Crystal & System & Method & Remark & Stable defect charge state q from VBM to CBM of Si [e] \\
\hline
O vacancy near the interfaces of Al$_{2}$O$_{3}$ over SiO$_{2}$ on Si(001) & 1.4 Å from the lower Si(001) interface (interface 4) into the amorphous SiO$_{2}$, bonded to 2 Si atoms & TASK & one site in one model; shallow levels aren't counted & 0.00 \\